{"formula": "IGZO", "sg": "P2/m", "case": "platinum incorporated on the gallium sublattice, Ga and Zn ordered in rows, charge 0, spin 1/2, about Cs symmetry, nucleus: In with 6 O at 2.14 to 2.23 Å, 3.64 Å from the atom with the most spin, mean of 2 alike", "xc": "DD-PBE0 on HSE06 geometries", "remark": "the isotropic part lacks core polarization", "isotropic ¹¹⁵In hyperfine coupling a [MHz]": -3.44, "axial ¹¹⁵In hyperfine coupling b (A∥ = a + 2b) [MHz]": 0.27}
{"formula": "bixbyite indium(III) oxide", "case": "gallium incorporated on the indium sublattice, charge +1, spin 1/2, on the In site with 6 O at a mean 2.18 Å, about C1 symmetry, nucleus: In with 6 O at 2.11 to 2.26 Å, 4.81 Å from the atom with the most spin", "xc": "DD-PBE0 on HSE06 geometries", "remark": "the isotropic part lacks core polarization", "isotropic ¹¹⁵In hyperfine coupling a [MHz]": -41.0, "axial ¹¹⁵In hyperfine coupling b (A∥ = a + 2b) [MHz]": 1.53}